According to hybrid DFT (HSE06), lutetium monogermanide (LuGe) (Cmcm) (at the lattice parameters of YGe) has an average DOS within approximately ±0.2 eV of the Fermi level of 0.381 states/eV per atom, a mean Fermi speed of 6.071 10⁵ m/s, a modulus of rigidity (Hill average) of 47.02 GPa, an E_VRH of 114.0 GPa, a Voigt-Reuss-Hill Poisson ratio ν_VRH of 0.212 and a longitudinal sound speed in the polycrystalline material of 3.766 km/s. According to DFT (PBEsol), Pt7Ni4 (P-1) (-2% (010) biaxial strain) has a length of lattice vector a of 4.509 Å, a length of lattice vector b of 4.754 Å, a lattice constant c of 6.928 Å, a ρ_calc of 18.18 g/cm^3, a mean nearest-neighbour distance of 2.580 Å and a minimum distance from Pt to its nearest neighbors of 2.565 Å. At the r²SCAN+D3(BJ) level, ordered Cu2Cd0.5Hg0.5I4 (Amm2) shows a hole conductivity effective mass (directional harmonic mean) of 0.643 m₀. According to PET-OMat-S (machine-learned potential), Zr4Co5Ag3Sn4 (P-43m) has a volume per atom of 17.1 Å^3/atom.